Relaxed structures from a DFT study of the aqueous cleavage of the In-N bond of In(OH)2(H2O)-NH2 (a cluster model of InN) by HCl; 3 further explicit waters, its parts already together

They can include metastable forms and fragments. Learned potentials proposed many of the starting structures.

An intermediate (1 Cl, 13 H, 1 In, 1 N and 6 O atoms, singlet), relaxed in B3LYP-D4 in a continuum of water:
22
pbc="F F F"
O 1.643 -1.312 -0.603
In 0.418 -0.241 0.752
O 0.086 1.097 -1.147
O -1.041 1 1.655
N 2.075 1.231 1.313
Cl 0.766 -1.78 2.704
O -0.11 -2.253 -2.316
O -1.398 -1.476 -0.091
O -2.319 2.014 -0.388
H 2.115 -2.011 -0.126
H -0.814 1.516 -1.067
H -1.939 1.674 0.484
H -1.569 0.487 2.284
H 1.92 1.645 2.236
H 2.994 0.78 1.332
H 0.062 0.559 -1.955
H -0.005 -3.206 -2.455
H 0.661 -1.973 -1.729
H -1.113 -1.836 -0.975
H -2.152 -0.89 -0.269
H 2.132 2.002 0.641
H -2.411 2.973 -0.28

The products' complex (1 Cl, 13 H, 1 In, 1 N and 6 O atoms, singlet), relaxed in B3LYP-D4 in a continuum of water:
22
pbc="F F F"
O 0.626 0.735 -0.868
In -0.509 -1.276 -0.427
O -2.159 0.007 -0.287
O 0.757 -1.384 1.243
N -1.57 1.942 1.485
Cl -1.748 -3.423 0.041
O 0.215 -1.81 -2.314
O 2.43 -0.395 -2.586
O 1.126 1.133 1.83
H 1.4 0.52 -1.444
H -2.952 -0.499 -0.054
H 1.052 0.13 1.767
H 0.405 -2.017 1.886
H -2.162 1.907 2.322
H -0.577 1.778 1.752
H -1.661 2.867 1.055
H 2.464 0 -3.47
H 0.166 -2.77 -2.435
H 1.655 -1.03 -2.605
H 0.986 1.074 -0.018
H 1.924 1.332 2.339
H -1.867 1.18 0.79

The reactants' complex (1 Cl, 13 H, 1 In, 1 N and 6 O atoms, singlet), relaxed in B3LYP-D4 in a continuum of water:
22
pbc="F F F"
O 0.231 0.396 -1.779
In -0.126 0.506 0.488
O -2.334 0.167 -0.222
O -0.436 2.564 0.536
N -0.922 0.132 2.564
Cl -1.741 -1.993 -2.471
O 2.794 -0.38 -1.568
O 1.923 0.165 0.863
O -0.259 -1.814 0.28
H 1.178 0.108 -1.898
H -2.368 -0.475 -0.973
H -0.089 2.963 -0.276
H -2.706 0.994 -0.572
H -0.948 0.99 3.122
H -1.873 -0.246 2.544
H -0.339 -0.541 3.07
H 3.461 0.258 -1.862
H -0.322 -0.317 -2.179
H 0.628 -2.21 0.263
H 2.318 0.959 1.254
H -0.68 -2.07 -0.58
H 2.609 -0.157 -0.604
